When gaseous GaCl2(iPr-amd) (name: dichloro(N,N'-diisopropylacetamidinato)gallium) is calculated with ωB97M-V without VV10//ωB97X-D3(BJ) (remark: not checked against measurements), the mean electronic polarisability at zero frequency is 24.9 Å^3.
When SiHF3(a) → SiF3(a) + H(a) on the Pt(111) facet is calculated with harmonic transition-state theory on RPBE//rev-vdW-DF2 (remark: the path may rise further; it probably has a faster way to split; only an estimate, as no saddle converged; the reactant is unbound in this method, so this means little), the log₁₀ of the forward rate constant kf (s⁻¹) at 200 °C is 5.0, the log₁₀ of the forward rate constant kf (s⁻¹) at 300 °C is 6.1 and the log₁₀ of the forward rate constant kf (s⁻¹) at 400 °C is 6.9.
When the V_Al-Hf_Al complex in α-Al2O3 (charge +1, spin 3/2, about C1 symmetry, nucleus: O with 4 Al at 1.85 to 2.09 Å, 2.31 Å from the atom with the most spin) is calculated with DFT-HSE06 (remark: the ground state is unsure), the l = 1 component of the spin population in the atom's PAW sphere is 0.118 electrons.
When a freestanding (0001)-oriented α-Al2O3 (corundum structure, R-3c) film 7 cation layers thick (Miller-indexed on a 4.8 × 4.8 × 13.0 Å cell, 2×2 surface supercell, no adsorbates, 1 In replacing Al per 78 Å² cell in the outermost cation layer) is calculated with PBEsol on r2SCAN+rVV10 geometries (remark: not checked against measurements), the solution energy (taking up bixbyite In2O3 and giving off corundum) is 0.677 eV per In and the change in vacuum-level offset upon doping (face nearer the dopants minus far face) is -0.45 eV.
When an N vacancy with added H and F near the interface of Si3N4 on the polar faces of GaN (distance from interface 1 1.4 Å, within GaN, (0001) Ga-face in contact with Si3N4) is calculated with HISS (remark: one site in one model; not checked against measurements), the passivation energy relative to free H and F atoms (positive for binding), charge state +3 unchanged is 9.79 eV, the passivation energy relative to free H and F atoms (positive for binding), charge state +2 unchanged is 7.96 eV, the passivation energy relative to free H and F atoms (positive for binding), charge state +1 unchanged is 6.55 eV, the binding energy (positive if bound) relative to a free H atom and a free F atom (Fermi level at the VBM of GaN) is 9.79 eV and the binding energy (positive if bound) relative to a free H atom and a free F atom (Fermi level at mid-gap of GaN) is 7.46 eV.
We ran r2SCAN+rVV10 on AlN(0001) with 6.0 × 10¹⁴ HCl/cm² adsorbed on an initial termination of 75% Al–OH and 25% Al–H2O (periodic surface cell, 1.00 nm² in area) (remark: a rebuilt layer, which a real surface needn't reach; the polar slab has an unscreened field; the starting surface has a lower form) and found that its ⟨q_Bader⟩ before modification, surface Al sites taking up 1 added Cl is 2.52 e, its final-state mean Bader charge of surface aluminum bonded to 1 added Cl is 2.50 e, its average initial length of the Al–N back bonds left unbroken by the modification, for surface Al atoms that bond to 1 added Cl is 1.895 Å and its mean d(Al–N) of intact back bonds, post-modification, surface Al with 1 added Cl is 1.871 Å.
We ran DFT-PBEsol on a random distribution of W on the Ta sublattice of cubic Ta [Im-3m, cubic] (c = 6.0/100 per lattice site) and found that its typical W–W nearest-neighbor distance is 3.55 Å, its typical interatomic distance from tungsten to the closest tantalum atom is 2.77 Å and its typical Ta–Ta nearest-neighbor distance is 2.82 Å.
When a 5-atom aluminum nucleus on the surface of monolayer MoSe2 (lowest total energy among the structures sampled, no cluster-surface reaction) is calculated with DFT-PBEsol (remark: the same calculation in r2SCAN+rVV10 missed its lab check), the binding energy per atom relative to isolated adatoms (positive = bound) is 0.78 eV, the dissociation energy for loss of one atom as an isolated adatom is 1.08 eV, the energy per atom relative to the bulk metal is 1.48 eV, the Eb/n relative to isolated gas-phase atoms (positive = bound) is 2.33 eV and the E_frag (3 + 2 atoms, fragments adsorbed) is 2.20 eV.
We ran harmonic transition-state theory on rev-vdW-DF2 on the SiH3SiHSiH3–H bond-breaking step Si3H8* → SiH3SiHSiH3* + H* on Ni-terminated δ-Ni2Si(100) (b < a < c) with 13.4 Si nm⁻² preadsorbed (slab area 1.05 × 10⁻¹⁴ cm² per cell) (remark: this method missed its lab check on clean surfaces' barriers) and found that its log₁₀ of the forward rate constant kf (s⁻¹) at 200 °C is 8.3, its log₁₀ of the forward rate constant kf (s⁻¹) at 300 °C is 9.0, its log₁₀ of the forward rate constant kf (s⁻¹) at 400 °C is 9.5 and its log10 of the reaction probability per gas-surface collision at 300 °C is -2.4.
When Hf–O rupture in Hf(OH)3–OAl(OH)2(H2O) by O–O-retaining H2O2 in aqueous medium (cluster model, doped or mixed HfO2) (plus 3 explicit H2O, etchant conc. 1 M, route beginning with attachment of the incoming group to the metal) is calculated with r2SCAN-D4/SMD//B3LYP-D4 (remark: this method missed its lab check; includes the metal's uptake of water; the metal may hold too few waters; forms with a further bridge, which can be much lower, were left out), the ΔG_TS1 relative to the sum of the isolated reactants (Hf–O bond making, T = 25 °C) is -55.0 kJ/mol and the Gibbs free energy of TS3 (3 H transfers) relative to the separated reactants at 25 °C is -79.9 kJ/mol.
When the homogeneous gas reaction Nb(CH3)3Cl2 + CH3 → Nb(CH2)(CH3)2Cl2 + CH4 (abstraction route) is calculated with CCSD(T)//ωB97X-D3(BJ) (remark: the same calculation in ωB97M-V missed its lab check on transition metals' reaction enthalpies; a species has a lower, rearranged form), the H(products) − H(reactants) at 298 K is -30.0 kJ/mol.
We ran dielectric-dependent r2SCAN hybrid on r2SCAN geometries on interstitial Zr at the perfect screw dislocation in Si [Fd-3m] (Burgers vector 1/2⟨110⟩, line along ⟨110⟩, core structure: glide set, reconstructed with a double period, one defect per 15.4 Å of line) (remark: the same calculation in r2SCAN missed its lab check) and found that its Eb to the dislocation (Eb > 0 attractive), EF at midgap, q_core = 0, q_bulk = +1 is 1.69 eV.
We ran HSE06 on r2SCAN+rVV10 geometries on (Li, Ga) co-doped layered hexagonal ZnO with 16.7% Li and 16.7% Ga on the cation sites, layers held flat (no applied stress, one SQS realization with cell contents Zn32Li8Ga8O48) (remark: not checked against measurements) and found that its total energy difference with respect to the wurtzite phase is 92.3 meV per formula unit.
We ran PBEsol on r2SCAN geometries on vacancy-mediated Y diffusion in orthorhombic MoN [Pnma, orthorhombic] (replacing molybdenum, paired with a molybdenum vacancy, with b < c < a) (remark: not checked against measurements; the perfect host can distort, which makes this less sure; a structure wasn't relaxed in its final electronic state) and found that its binding energy of the solute–vacancy pair (positive values mean binding) is 0.69 eV.
When wurtzite-phase CdS (P6_3mc) with an Cl concentration of 5.5×10²⁰ cm⁻³ (2.78% of the S sites) (non-SOC calculation, ordered array of charge-neutral dopants, undoped r2SCAN+rVV10 cell parameters) is calculated with LAK on r2SCAN geometries (remark: not checked against measurements), the ΔE_VBM (doped minus undoped, host cores aligned) is -0.030 eV, the retained spectral weight at the valence band maximum (VBM) is 94 %, the percentage contribution of chlorine to the valence band maximum (VBM) is 0.2 %, the ΔEC on doping (host-core aligned) is -0.064 eV, the unfolded spectral weight of the conduction band minimum is 99 % and the CBM weight on Cl is 1.0 %.
When a freestanding nanowire (growth direction [10-10], diameter 0.58 nm) of hexagonal NbSi2 [P6_222, hexagonal] (Nb5Si10 per period, 15 atoms in total) is calculated with PBEsol on rescaled r2SCAN geometries (remark: this method missed its lab check on elements' work functions; partly reconstructed from the ideal cut), the work function is 4.11 eV.
We ran r2SCAN+rVV10 on t-phase ZrO2 (P42/nmc) with 6.25% Ag (cation-site basis) and 4.69% compensating O vacancies (O-site basis) (no applied stress, one SQS realization with cell contents Zr30Ag2O61) (remark: this method missed its lab check) and found that its E − E_mono is 1.8 meV per formula unit.
When the band of the Zr-O stretch of O bonded to Mo and Zr (mixed with the antisymmetric Zr-O stretch of O bonded to Mo and three Zr; Mo-O stretch of O bonded to Mo and three Zr; one mode per cell) at the reacting site after the step O-H* + MoO2Cl2 → O-MoO2Cl* + HCl on hydroxylated (-111) surface of monoclinic ZrO2 with 4.5 bridging OH groups per nm² (computational cell 1.3 nm² in area) is calculated with DFT-PBEsol (remark: not checked against measurements; the product may have lower forms; less sure, as it couples to atoms that were held), the infrared intensity per cell for polarization perpendicular to the surface is 9.5 km/mol.
When the P_Si-P_Si complex in hafnon (HfSiO4) (charge +1, spin 1/2, about C1 symmetry, nucleus: P with 4 O at 1.60 to 1.68 Å, part of the defect and with the most spin) is calculated with DD-PBE0 on HSE06 geometries (remark: this charge is never the stable one; the isotropic part lacks core polarization), the ³¹P isotropic hyperfine interaction a_iso is 2980 MHz and the dipolar ³¹P hyperfine coupling T (A∥ = A_iso + 2T) is 132 MHz.
We ran r2SCAN+rVV10 on one Se atom on free-standing monolayer h-BN with a single B vacancy whose 3 rim atoms are replaced by O (where it lands) and found that its guest harmonic frequency ω (highest mode, sheet held rigid) is 206 1/cm.
We ran HSE06 on r2SCAN geometries on an O atom (bonded to 4 In; 2.91 Å from the defect) at interstitial H (charge -1; as a hydroxyl; nearest metals In at 2.6 Å, In at 2.7 Å, In at 2.7 Å, In at 2.9 Å and In at 2.9 Å) in amorphous In2O3 (remark: such values missed their lab check; a learned potential made the glass; metals trap two of the electrons, and in HSE06 such forms are almost never as stable as charge +1; includes a lasting rearrangement of the glass) and found that its oxygen-17 quadrupolar coupling C_Q is -3.30 MHz.
We ran r2SCAN ΔSCF on r2SCAN+rVV10 geometries on a surface Hf atom (bonded to 3 O and 4 F, and to O of the adsorbate; 2.7 Å below the adsorbate-free surface's top heavy atom) beside intact adsorbed N2O on F/a-HfO2 at 6.7 F atoms nm⁻² (surface concentration Γ = 0.84 nm⁻²) (remark: its lab check passed, but had no case like this; one small patch, and a learned potential made the glass; the surface is metastable, as it has a lower form; its calibration, in a metal, may not carry over; less sure for a transition metal in a compound) and found that its EB(Hf 4f7/2) (adsorbate-free surface E_vac = 0, calibrated to one experimental line) is 22.82 eV.
When one impact of a neutral 25 eV Ar atom on amorphous SiO2 with surface OH, after rearrangement (0 K slab, normal-incidence trajectory whose line lies 1.06 Å from O 2.2 Å under the top and 1.50 Å from Si 2.4 Å under the top) is calculated with r2SCAN molecular dynamics (remark: one trajectory, not a mean; a learned potential made the glass), the largest depth attained by Ar along the inward normal from the uppermost host atom (negative above it) is 3.45 Å, the projectile–H distance of closest approach is 2.22 Å, the projectile–O distance of closest approach is 1.80 Å and the projectile–Si distance of closest approach is 1.91 Å.
When Hf0.5Zr0.5O2:Ga (Pca2₁, 12.5% cation-site substitution, 3.12% of O sites vacant for charge balance) (0% biaxially strained (111) film, disorder represented by a single Hf14Zr14Ga4O62 SQS, concerted polarization flip via Pbcm as the oxygens pass between cations from one side of their plane to the other) is calculated with DFT-r2SCAN (remark: the same calculation in r2SCAN+rVV10 missed its lab check; includes an atom's hop to another site; real films switch at far lower fields), the intrinsic Ec from the steepest slope of the path (forward) is 16.4 MV/cm and the intrinsic Ec from the steepest slope of the path (backward) is 12.5 MV/cm.
When O trapped at a vacancy of Mo in Mo2C [Pbcn] (O next to 5 Mo and 2 C, including the vacancy's formation, O taken from H2O with release of H2, removed Mo referred to the pure element) is calculated with r2SCAN+rVV10 on rescaled r2SCAN geometries (remark: not checked against measurements; a lower form may have been missed), the heat of solution without zero-point correction is 3.40 eV and the impurity solution energy after r2SCAN zero-point correction is 3.18 eV.
When a Si dangling bond (backed by two Si and one Ge, a model of the Pb1 centre) near the interface of SiO2 on Si0.5Ge0.5(001) strained to Si (1.0 Å into the Si0.5Ge0.5 from interface 1, total charge 0, reaction: Si• + NH3 → Si-NH2 + H) is calculated with r2SCAN+rVV10 (remark: one path at one site in one model; the bonds that change differ from those named; the released atom ends up bonded, not free; not checked against measurements), the forward activation energy is 1.68 eV.
When Cl2 adsorbed on germanium (100)-(2×1) with one OH and one H on every dimer, the OH groups lined up on the same side of the row (molecular adsorbate, areal density 0.78 nm⁻²) is calculated with r2SCAN+rVV10 (remark: at best metastable, as a reacted form is lower in r2SCAN+rVV10), the deformation energy of the substrate is 0.07 eV, the distortion energy of the adsorbate, E_dist,ads is 0.04 eV, the interaction energy between the deformed adsorbate and the deformed surface is -0.59 eV, the ΔEc,nl on adsorption (nonlocal dispersion term) is -0.16 eV, the change in zero-point energy upon adsorption is 0.02 eV and the maximum harmonic frequency of the adsorbate is 434 1/cm.
We ran r2SCAN+rVV10 on NaCl-type CaO with 1 Sr substituted for Ca per 16 formula units (stress-free Im-3m cell, pseudocubic lattice parameters ordered a ≤ b ≤ c) (remark: not checked against measurements) and found that its a is 4.802 Å, its b is 4.802 Å, its lattice parameter c is 4.802 Å and its formula-unit volume is 27.69 Å^3.
We ran HSE06 ΔSCF on a Si atom (bonded to 1 O at 1.67 Å, 2 Si at 2.36 to 2.37 Å and 1 Hf at 2.79 Å; 1.3 Å from the defect's centre; 0.4 Å into the Si from the interface) at an O vacancy (charge 0; 0.4 Å into the amorphous HfSiO4 from the interface) in a stack of HfSiO4/Si(001) interface (remark: atoms' shifts narrowly missed their lab check; one small model of the interface; the frozen core made Si's shifts 12% too large in test molecules) and found that its silicon 2p core-electron binding energy relative to its average inside the Si with the defect absent is 0.28 eV.
We ran rev-vdW-DF2 on the loss of one Cl atom from adsorbed SiCl2N(CH3)2 to the Co/Si-terminated CoSi2(110) surface, leaving SiClN(CH3)2* and Cl* and found that its Si-Cl separation at the saddle point for the dissociating bond is 2.62 Å, its abs(ν_imag) at the TS, rigid slab is 32 1/cm, its q_ads(TS), net Bader charge is -0.18 e and its change in forward activation energy on including zero-point energy is -0.04 eV.
We ran HISS on a Ga DB backed by three N atoms near the GaN(1-100)/SiO2 interface (0.7 Å into the GaN from interface 1, total charge +1, reaction: Ga-H + H on an anion → bare Ga + H2) (remark: one path at one site in one model; the H2 is bound to the site; not checked against measurements) and found that its forward activation energy is 0.36 eV, its barrier height for the reverse reaction is 0.09 eV and its reaction energy is 0.27 eV.
When the H_i-Zr_Y complex in cubic Y2O3 [Ia-3, cubic] (charge 0, on the Y site with 6 O at 2.28 Å, atom: Y with 6 O at 2.23 to 2.43 Å and 1 H at 2.28 Å, 2.3 Å from the defect) is calculated with DFT-r2SCAN, the QTAIM atomic charge of Y in the ground state is 2.19 e and the Δq_Bader(Y) relative to the pristine bulk is -0.01 e.